Calculated properties

r2SCAN gives ordered In0.6Ga0.2Al0.2P (Imm2) an electron effective mass of 0.14 m0.
WC gives HfNW (Cm) a DOS near E$_F$ (about ±0.2 eV) of 0.320 states/eV per atom.
rev-vdW-DF2 gives CGe$_2$Pb (P3m1) (-2% biaxial strain in the (0001) plane) a unit cell dimension a of 3.178 Å, a unit cell dimension c of 8.953 Å, a D$_{calc}$ of 7.730 g cm⁻³, an average nearest-neighbor distance ⟨d$_{NN}$⟩ of 2.199 Å, a minimum first-shell coordination distance d$_{min}$ of Pb of 2.883 Å and a maximum first-shell Pb–neighbour separation r$_{max}$ of 3.178 Å.
MACE-MPA-0 (machine-learned potential) predicts that HfO$_6$Sr$_2$Zr (Pmma) has a highest phonon frequency at q = 0 for the cell used in the calculation of 762.9 cm⁻¹ and a relative energy E$_{rel}$ (reference: C2/m ordering) of 0.544 meV/atom.
PBEsol gives Co$_3$Fe$_2$Pt$_3$ (Fmmm) a formation energy per atom of -0.11 eV per atom.
vdW-DF-cx predicts that CoF$_4$Mg (Cmmm) has an average volume per atom of 11.6 Å^3/atom.
PBEsol gives Cs$_2$F$_6$Pd (Fm-3m) (+1% uniaxial strain along [111]) an E$_{strained}$ − E$_{unstrained}$ of -0.014 meV/atom and a uniaxial stress σ (positive in tension) of 0.143 GPa.
PET-OMat-S (machine-learned potential) predicts that GeSb (Fm-3m) has an average volume per atom of 24.8 Å^3/atom.
PBE+D3(BJ) predicts that BiSb$_3$Te$_6$ (R3m) (-4.5% biaxial strain in the (0001) plane, other dimensions held) has an average nearest-neighbor distance ⟨d$_{NN}$⟩ of 2.992 Å, a minimum first-shell coordination distance d$_{min}$ of Bi of 3.015 Å and a maximum first-shell Bi–neighbour separation r$_{max}$ of 3.163 Å.
LDA predicts that CuInNiSn (Pmn2$_1$) (on the lattice of AgCuNiSn) has a DOS near E$_F$ (about ±0.2 eV) of 0.337 states/eV per atom.
PBEsol gives delta′-Al$_3$Li (+1.5% uniaxial strain along [111]) a DOS near E$_F$ (about ±0.2 eV) of 0.318 states/eV per atom, an average band velocity magnitude at E$_F$ of 11.85 10⁵ m/s, an E$_{strained}$ − E$_{unstrained}$ of 0.947 meV/atom and a uniaxial stress σ (positive in tension) of 1.428 GPa.
PBEsol predicts that N$_8$Pb$_3$Si$_3$ (C2) has a ⟨d⟩ from the Pb site to its 4 NNs of 2.135 Å.
When Al2La (Fd-3m) is measured, the bulk modulus is 69 GPa. PET-OMAD-S (machine-learned potential) gives C15 Al$_2$La a bulk elastic modulus of 62 GPa.
PBEsol predicts that RhCuCd4 (I422) has a D$_{calc}$ of 9.383 g cm⁻³, an average nearest-neighbor distance ⟨d$_{NN}$⟩ of 2.702 Å, a unit cell dimension a of 6.395 Å, a unit cell dimension c of 5.332 Å and a ⟨d⟩ from the Cu site to its 10 NNs of 2.709 Å.
PBEsol gives Ag$_5$NiSn$_2$ (Pmmn) (+1.6% biaxial strain in the (100) plane) a calculated band gap E$_g$ of 0.00 eV.
MACE-MPA-0 (machine-learned potential) gives Nb$_2$P$_3$Ta (P-3m1) a bulk elastic modulus of 158 GPa.